DFT results

Calculations on B in place of Si at the interface of CoSi(001) on Si(001) (1.35×10¹⁴ per cm²) with HSE06 (remark: the contact is strongly strained; an idealized interface; the same calculation in r2SCAN failed its lab check) yield an energy relative to the main interface site (in place of Si, in the interior of Si) of 0.94 eV, an energy relative to the main interface site (in place of Si, in the third atomic layer of Si) of 0.49 eV, an energy relative to the main interface site (in place of Si, in the second atomic layer of Si) of 0.16 eV, an energy relative to the main interface site (in place of Si, in the first atomic layer of Si) of 0.00 eV and an energy relative to the main interface site (in place of Si, in the interior of CoSi) of 1.33 eV. Calculations on F-43m ZnS(110) on I-42d CuGaS2(110) with r²SCAN+rVV10 yield a valence offset (film less substrate) of -1.14 eV. With r²SCAN+rVV10 with HSE06 band edges, we obtain for the Al(110)/ML MoSe2 contact (remark: this method failed a lab check: a barrier's change between two contacts, against spectra) an electron barrier of 0.553 eV and a hole barrier of 1.252 eV. With r²SCAN+rVV10, we obtain for ZrSi2(021) (Cmcm) grown on RuAl(100) (Pm-3m) a work of separation of 5.68 J/m², a shortest distance across of 2.24 Å and a contact potential of 0.42 eV. Calculations on the amorphous SiO2/largely crystalline HfO2 stack with an Ac–Lu oxide layer, 75% Ac and 25% Lu with r2SCAN (remark: a learned potential made the glass) yield a threshold shift of -0.499 V, an added thickness of 3.141 Å and an energy per cation from its crystalline oxide of -0.476 eV. Calculations on a PtSn/SiGe(001) Schottky contact with r2SCAN yield an interface energy of 0.49 J/m². Calculations on CdTe(110) (F-43m) grown on CdZnTe2(112) (P-4m2) [zincblende (110)], lattice match 2 with r²SCAN+rVV10 yield a work of separation of 0.78 J/m², a shortest distance across of 2.64 Å and an interface dipole of -0.07 eV. Calculations on the Ge2ON2(110) (Cmc21)/ZnAl2O4(111) (Fd-3m) heterointerface with r²SCAN+rVV10 with HSE06 band edges yield a valence offset (film less substrate) of 0.40 eV and a conduction offset (film less substrate) of -1.18 eV. Calculations on VB2 on 4H-SiC(000-1) with r2SCAN yield an interface energy of 1.33 J/m². With r²SCAN+rVV10, we obtain for Pm-3m TbHg(110) on P-3m1 Mg3Nb6O11(11-20) (remark: this method failed a lab check: work of separation) a work of separation of 2.48 J/m². Calculations on PtGe2 on CdTe(110) with r²SCAN with HSE06 band edges (remark: this method failed a lab check: a barrier's change between two contacts on one III–V crystal; this method failed a lab check: a barrier's change between two nitrides or other such compounds on Si or Ge) yield an electron barrier of 0.30 eV and a hole barrier of 0.95 eV. With r²SCAN+rVV10, we obtain for the interface between Ru(0001) and polar orthorhombic hafnia-type HfO2(210) a spacing of 1.78 Å. Calculations on RuSe2(100) (Pa-3) grown on BaTiO3(100) (Amm2) with r²SCAN+rVV10 yield a work of separation of 0.79 J/m², a shortest distance across of 2.72 Å and an interface dipole of -0.73 eV. With r²SCAN+rVV10, we obtain for Nb4N5(100) (I4/m) grown on Zn2V2O7(111) (C2/m) (remark: this method failed a lab check: work of separation) a work of separation of 2.11 J/m². Calculations on P63/mmc Er(0001) on P63mc AlN(0001)A with r²SCAN+rVV10 (remark: this method failed a lab check: work of separation) yield a work of separation of 3.56 J/m². With r²SCAN+rVV10, we obtain for Pm-3m YbIn(110) on P213 CoSi(110) a work of separation of 2.35 J/m², a shortest distance across of 2.58 Å and a contact potential of -1.83 eV.